{"formula": "rhombohedral Al2PAs", "sg": "R3m, rhombohedral", "case": "under biaxial strain of -1.5% in the (0001) plane", "xc": "PET-OMat-S (machine-learned potential)", "strain energy Es [meV per atom]": 5.238, "average in-plane stress (tensile positive) [GPa]": -2.600}
{"formula": "tetragonal MgVPCl", "sg": "P4/mmm, tetragonal", "case": "under biaxial strain of -0.75% in the (001) plane", "xc": "PBE", "remark": "doubtful", "electronic density of states near the Fermi level (within about 0.4 eV) [states/eV per atom]": 0.655}
{"formula": "orthorhombic Sc2In3Al3N8", "sg": "Cmm2, orthorhombic", "case": "sheared by +1.5% between the [100] and [001] axes", "xc": "PBE", "strain energy Es [meV per atom]": 0.798, "σ_shear [GPa]": 1.267}
{"formula": "orthorhombic LiGaAsCl", "sg": "I212121, orthorhombic", "case": "under biaxial strain of +2% in the (010) plane", "xc": "PBE", "strain energy Es [meV per atom]": 1.832, "average in-plane stress (tensile positive) [GPa]": 0.718}
{"formula": "rhombohedral In2Ga2AlAs5", "sg": "R3m, rhombohedral", "case": "under biaxial strain of +3% in the (0001) plane", "xc": "GFN1-xTB (tight binding)", "strain energy Es [meV per atom]": 12.89, "average in-plane stress (tensile positive) [GPa]": 2.730}
{"formula": "ZrTe2", "sg": "P-3m1", "case": "+0.75% biaxial strain in the (0001) plane", "xc": "PBE+D3(BJ)", "min. optical phonon freq. at Γ (imag. as negative) [1/cm]": 101.0}
{"formula": "orthorhombic LuTiNbAl", "sg": "Pmm2, orthorhombic", "xc": "PBE", "electronic density of states near the Fermi level (within about 0.2 eV) [states/eV per atom]": 1.163, "mean Fermi speed [10⁵ m/s]": 2.399}
{"formula": "monoclinic LuScSi2O7", "sg": "C2, monoclinic", "case": "under an applied pressure of 2 GPa", "xc": "r2SCAN", "calculated band gap Eg [eV]": 5.32}